Crystal	Case	Theory	Remark	Result
β-gallium oxide	Ga-site Au (Au(Ga)), energetically preferred configuration in each charge state	r²SCAN	not checked against measurements	lowest eigenvalue of the elastic dipole tensor in charge state +2, with the Fermi level at the VBM (positive for lattice expansion) 2.4 eV; second-largest principal value of the elastic dipole tensor Pij at q = +2 with the Fermi level at the valence band edge (positive sign for expansion) 6.7 eV; P1 in the +2 charge state for EF = Ev (elastic dipole principal values ordered P1 ≥ P2 ≥ P3, positive for dilatation of the crystal) 7.2 eV
two-atom system of uncharged Lu and W in free space	lowest electronic state found, relative to the separated-atom limit	scalar-relativistic r2SCAN	not checked against measurements	interatomic potential at 0.9 Å 432.8 eV; interatomic potential at 1 Å 255.0 eV
N vacancy near the interface of Si3N4 on polar Al0.25Ga0.75N surfaces	3.3-Å depth in Al0.25Ga0.75N relative to interface 2, (000-1) (N-polar) Al0.25Ga0.75N face adjoining Si3N4, bonded to 1 Al plus 3 Ga atoms	TASK	one site in one model; not converged with the cell's size; the same calculation in HSE06 missed its lab check	defect effective U parameter centered on charge state +2 -0.05 eV
coherent epitaxial Cu film on V(100)	2-monolayer film	r2SCAN+rVV10	the slab's magnetism may be an artefact	surface work function 3.88 eV; closest film–substrate contact to V, first film layer 2.57 Å; mean Bader charge per first-layer atom -0.45 e; absolute Hirshfeld spin moment per atom of the top layer 0.00 μ_B; surface d-band center vs. EF, top layer -2.53 eV
amorphous 1:3:6 indium-gallium-zinc oxide	In atom (bonded to 5 O; to 6 O without the defect; 2.74 Å from the defect) at an O vacancy (charge 0; the missing O was bonded to 1 In, 2 Ga and 1 Zn; nearest metals Ga at 1.7 Å, Ga at 1.7 Å, Zn at 1.8 Å, In at 2.7 Å and Ga at 3.2 Å)	LAK on r2SCAN geometries	such values missed their lab check, which had only other elements; a learned potential made the glass	¹¹⁵In C_Q 272 MHz
gaseous ZnPh2	name: diphenylzinc	ωB97X-D3(BJ)	-	q_Hirshfeld(Zn) 0.49 e; Hirshfeld charge on each phenyl ligand -0.25 e
gas-phase reaction Ru2Cl8 → 2 RuCl4	-	rev-vdW-DF2//PBE0-D3(BJ)	not checked against measurements; a ground state's spin is unsure	ΔH_298 of dissociation 78.7 kJ/mol
AlN(10-10), with one OH on each top Al and one H on each top N, after replacing 4.3 OH per nm² by Cl	0.93 nm² cell	r2SCAN+rVV10	the starting surface has a lower form	number of cleaved back bonds in the supercell 0.0
clean Ge(100)-p(2×2) with buckled dimers	Cl atom (bonded to Ge of the surface) of reacted HCl (split into Cl (on Ge) and H (on Ge)), adsorbed at an areal density of 0.78/nm²	PBEsol ΔSCF on r2SCAN+rVV10 geometries	other products may be lower	EB(Cl 2p3/2) (adsorbate-free surface E_vac = 0, calibrated to one experimental line) 203.08 eV
the gas-phase dissociative electron attachment e⁻ + c-C4H6F2 → C4H5F2⁻ (SMILES FC1(F)[CH]CC1) + H	parent molecule: 1,1-difluorocyclobutane	PBE0-D3(BJ)//ωB97X-D3(BJ)	not checked against measurements	thermochemical threshold at 0 K 3.18 eV
CH3CO on Rh(111)	-	rev-vdW-DF2	-	smallest bond length between C of the adsorbate and Rh of the surface 1.95 Å; smallest bond length between O of the adsorbate and Rh of the surface 2.13 Å; internal C-H bond length of the adsorbate 1.10 Å; adsorbate C–C bond length 1.50 Å; internal C-O bond length of the adsorbate 1.26 Å
gas-phase dissociative electron attachment e⁻ + Nb(NtBu)(OH)3 → Nb(NtBu)(OH)2 + OH⁻	-	B2GP-PLYP-D3(BJ)//ωB97X-D3(BJ)	not checked against measurements	thermochemical threshold at 0 K 3.35 eV